First-principles data

O6 Si2 Sn1 (C222)
functional: GGA-PBE
volume per atom: 16.5 Å³/atom

Ag3 Ni1 (Pm-3m)
functional: GGA-PBE
⟨vF⟩: 4.547 10⁵ m/s
VRH shear modulus G: 29.59 GPa
Young's modulus (Voigt–Reuss–Hill average): 81.36 GPa
stiffness matrix element C11: 128.1 GPa
stiffness matrix element C12: 98.13 GPa
stiffness matrix element C44: 46.57 GPa